Simulation summary

| Formula | Space group | Case | Functional | Remark | Result |
|---|---|---|---|---|---|
| LaAuGa6 | P4/mmm | -1% biaxial strain in the (100) plane | r²SCAN-L | - | V/N 19.7 A^3/atom |
| PdAu4Sn | C2/m | +2.25% biaxial strain in the (010) plane | SevenNet-l3i5 (machine-learned potential) | without LO-TO splitting | maximum zone-center phonon frequency (no LO-TO splitting) 116 cm-1 |
| potassium orthovanadate | I-42m, No. 121 | biaxially strained by -1% in the (001) plane | r2SCAN | - | εzz (z normal to the (001) plane) 1.466 % |
| RaS2 | C2/c, No. 15 | biaxially strained by +1.6% in the (001) plane, cell otherwise fixed | r2SCAN | - | lowest Γ-point phonon frequency excluding acoustic modes (imaginary reported as negative) 49.06 cm-1 |
| AgAs2In3Se2 | P-4m2, No. 115 | - | PBEsol | - | C44 24.41 GPa; Poisson's ratio from the Hill-averaged bulk and shear moduli 0.344; polycrystalline longitudinal elastic wave velocity vl 3.754 km/s; aggregate shear-wave velocity VS 1.831 km/s; elastic Debye temperature θD 202.2 K |
| InSc2Zn | Fm-3m, No. 225 | - | r2SCAN | - | mass density 5.476 g cm⁻³; ⟨dNN⟩ 2.985 Å; lattice constant a 6.894 Å; avg. NN distance at the In site (8 neighbors) 2.985 Å |
| BaLaO6Zr2 | P4/mmm, No. 123 | - | vdW-DF-cx | doubtful: it includes the strain energy of another functional's geometry | ΔHf -3.51 eV atom⁻¹ |
| IrRhSn4 | P4/mmm, No. 123 | - | r2SCAN | doubtful | product of resistivity and electron mean free path, averaged over directions 13.80 10⁻¹⁶ Ω m²; ρ0λ along c 15.60 10⁻¹⁶ Ω m² |